Computed values

Within CCSD(T)//ωB97X-D3(BJ), the gas-phase ion-pair formation e⁻ + SiH2(NMe2)2 → SiH(NMe2)2⁺ + H⁻ + e⁻ (remark: not checked against measurements) is found to have a thermochemical threshold energy at 0 K of 8.58 eV.

The reaction [C2H3O2]* + Hf(NEtMe)4 → NEtMe* + [C2H3O2]Hf(NEtMe)3 (Hf(NEtMe)4 = tetrakis(ethylmethylamido)hafnium) at a full inhibitor layer of acetic acid (bound by AcOH + OH* → C2H3O2* + H2O; 3.4 per nm²) on amorphous SiO2 film surface with an areal OH density of 4.1/nm² (1.45 nm² cell, gas at 10 Pa) was studied in transition-state theory on ωB97M-V//r2SCAN+rVV10 (remark: not checked against measurements; an unconfirmed saddle; one patch of a glass that a learned potential made; the slab has a lower form; with estimated vibrations), where its log10 of the rate constant of the reaction from the adsorbed state in s⁻¹ (250 °C) equals 7.1.

A Zn atom (with a share of the trapped electrons; neighbours O at 2.03, 2.03 and 2.05 Å; nearest metal Zn at 2.49 Å; 2.82 Å from the defect) at an O vacancy holding one H (charge -1; as H on metal; the missing O was bonded to 1 In and 2 Zn; nearest metals Zn at 1.8 Å, In at 2.1 Å, Zn at 2.8 Å, Zn at 2.8 Å and Zn at 3.0 Å) in amorphous In-Ga-Zn oxide (In:Ga:Zn = 1:3:6) was studied in r2SCAN ΔSCF (remark: not checked against measurements; a learned potential made the glass; it may ionize in a larger cell; metals trap two of the electrons, and in HSE06 such forms are almost never as stable as charge +1; without the cell's charged background, about 0.2 eV higher per unit of positive charge), where its core-level Zn 2p binding-energy shift (relative to its element's mean in the defect-free film) equals -0.23 eV.

Within r2SCAN on r2SCAN+rVV10 geometries, an N atom (in NH; bonded to H, and to 3 Mo of the surface) of the adsorbed product of the step NH2* → NH* + H* (earlier: NH2 is adsorbed alone) on clean Mo(110) (coverage 0.89 per nm²) (remark: the product may have lower forms) is found to have a Bader charge of N (ground state) of -1.42 e, a Bader charge of N (with the core hole, counting its charge) of -1.33 e and an adsorbate's gain of Bader electrons with the core hole (which overstates the charge transfer) of 0.70.

Within scalar-relativistic ωB97M-V, a single gas-phase pair of neutral Hf and Pb atoms (lowest electronic state found, relative to the separate atoms) (remark: not checked against measurements) is found to have an interaction energy (1 Å apart) of 337.3 eV and an interaction energy (1.1 Å apart) of 216.8 eV.

Within HSE06 + Boltzmann transport with a constant mean free path, P1 Sb1 Zr2 in P63/mmc (r2SCAN structure) (remark: the same calculation in r2SCAN missed its lab check) is found to have an ordinary weak-field Hall coefficient at 295 K (negative if electron-like) (field along a) of -17.5 ×10⁻¹⁰ m³/C, an ordinary weak-field Hall coefficient at 295 K (negative if electron-like) (field along c) of -6.96 ×10⁻¹⁰ m³/C and an ordinary weak-field Hall coefficient at 295 K (negative if electron-like) (averaged over directions) of -14.0 ×10⁻¹⁰ m³/C.

wurtzite ZnO doped with Sc (4.17% of cation sites), charge-compensated by cation vacancies (2.08% of cation sites) (stress-free, one quasi-random Zn45Sc2O48 cell, single domain) was studied in DFT-PBEsol (remark: the same calculation in r2SCAN+rVV10 missed its lab check), where its piezoelectric constant d31 equals -8.7 pm/V and its piezoelectric constant d15 equals -13.3 pm/V.

Within a collision-limit estimate on ωB97M(2)//PBE0-D3(BJ) with Lindemann falloff, the gas-phase reaction Al(EtCp)I2 → AlI2 + EtCp (remark: not checked against measurements) is found to have a log10 of an upper bound on the rate constant in s⁻¹ (300 °C, in 100 Pa of N2) of -9.8.

the reaction Rh(C2H4)2Cp(g) + AlI3(g) + 1/2 H2(g) → RhAl(s) + CpH(g) + 2 C2H4(g) + 3/2 I2(g) was studied in RPBE//rev-vdW-DF2 (remark: this method missed its lab check, putting depositions too far uphill), where its electronic reaction energy equals 0.66 eV, its reaction free energy with each gas at 1 bar (200 °C) equals -0.75 eV, its reaction free energy with each gas at 1 bar (300 °C) equals -1.04 eV and its reaction free energy with each gas at 1 bar (400 °C) equals -1.31 eV.

GB diffusion of Zn in the Σ5 (310)[001] symmetric tilt GB of fcc Cu was studied in RPBE (remark: the same calculation in r2SCAN missed its lab check), where its energy of the substitutional Zn above the most stable state of Zn there equals 0.00 eV, its energy of the pair of substitutional Zn and a vacancy on Cu sites above the most stable state of Zn there equals 0.51 eV and its energy of the Zn interstitial or interstitialcy above the most stable state of Zn there equals 0.27 eV.

The reaction O-H* + HfCl4 → O-HfCl3* + HCl at a full inhibitor layer of (dimethylamino)trimethylsilane (bound by SiMe3(NMe2) + H* → SiC3H9* + C2H7N; 3.4 per nm²), less one molecule per cell, on amorphous InGaZnO4 film surface with an areal OH density of 6.9/nm² (1.16 nm² cell) was studied in r2SCAN+rVV10 (remark: not checked against measurements; from a constrained structure, not a true saddle; one patch of a glass that a learned potential made; the slab has a lower form; the top may be a constrained point on the way into the layer), where its transition-state energy (relative to the separated reactants) equals -0.26 eV and its shift of the transition-state energy by the inhibitor (inhibited less uninhibited surface, each at its best site) equals 1.57 eV.

Within scalar-relativistic MP2, a single gas-phase pair of neutral Cl and Mo atoms (lowest electronic state found, relative to the separate atoms) (remark: not checked against measurements) is found to have an interaction energy (0.7 Å apart) of 466.7 eV, an interaction energy (0.8 Å apart) of 293.9 eV, an interaction energy (0.9 Å apart) of 183.7 eV, an interaction energy (1 Å apart) of 114.4 eV, an interaction energy (1.1 Å apart) of 73.22 eV and an interaction energy (1.2 Å apart) of 46.94 eV.